Simulation summary

a Heusler Co2MnSi(110) slab (space group Fm-3m) was studied in r²SCAN, where its work function Φ equals 4.71 eV. a FeIrO6Sr2(121) slab (space group P-1) was studied in r²SCAN, where its work function Φ equals 4.90 eV. Within r²SCAN, a CGaTa2 MAX phase(10-10) slab (space group P63/mmc) is found to have a work function Φ of 3.99 eV. Within r²SCAN, an Al5CuMo2(101) slab (space group P4/mmm) is found to have a work function Φ of 4.59 eV. Within r²SCAN, the (012) surface of Ni3PdSi4 (space group P21/m) (no spin) is found to have a work function Φ of 4.78 eV. Within GGA-PBEsol, a beta-SiZr(010) slab (space group Cmcm) is found to have a work function Φ of 3.23 eV. a BDy2Rh6(111) slab (space group Fm-3m) was studied in r²SCAN, where its work function Φ equals 4.28 eV. Within r²SCAN, the (110) surface of TmRh3B (space group Pm-3m) is found to have a work function Φ of 4.12 eV. Within r²SCAN, a Fe13Ge2(131) slab (space group P-1) is found to have a work function Φ of 4.71 eV. The (11-20) surface of Sr2PdIn6 (space group P-3m1) was studied in r²SCAN, where its work function Φ equals 3.46 eV. Within r2SCAN+rVV10, a GeZr3(120) slab (space group P42/n) is found to have a work function Φ of 3.73 eV. The (123) surface of Y3Ni2Ga9 (space group Immm) (no spin) was studied in r²SCAN, where its work function Φ equals 4.11 eV. Within GGA-PBEsol, a CoEr6Te2(010) slab (space group Amm2) (spin-restricted) is found to have a work function Φ of 3.14 eV. Within LDA, a GeNb5(110) slab (space group Cmmm) is found to have a work function Φ of 4.54 eV. Within r²SCAN, a CeIrZn2(010) slab (space group Cmcm) is found to have a work function Φ of 3.00 eV. The (10-10) surface of Ti2GaC MAX phase (space group P63/mmc) was studied in r²SCAN, where its work function Φ equals 3.95 eV. a BiInO2(01-15) slab (space group R-3m) was studied in r2SCAN+rVV10, where its work function Φ equals 3.86 eV. Within GGA-PBEsol, a bcc V(211) slab is found to have a work function Φ of 3.99 eV. As measured, V (Im-3m) has a work function of 4.12 eV (thermionic). Within r²SCAN, the (105) surface of UNi2Ge2 (space group I4/mmm) is found to have a work function Φ of 3.82 eV. a Ge3Ta4V(101) slab (space group I4/mcm) was studied in r²SCAN, where its work function Φ equals 4.23 eV. Within r²SCAN, an Au3BaIn3(120) slab (space group Pmmn) is found to have a work function Φ of 3.64 eV. Within r²SCAN, a B3Ni5(001) slab (space group Cmcm) (spin-restricted) is found to have a work function Φ of 5.22 eV. Within r2SCAN+rVV10, an AuSi(310) slab (space group Cmcm) is found to have a work function Φ of 4.54 eV. a Co13Fe2(100) slab (space group C2/m) was studied in r²SCAN, where its work function Φ equals 4.28 eV.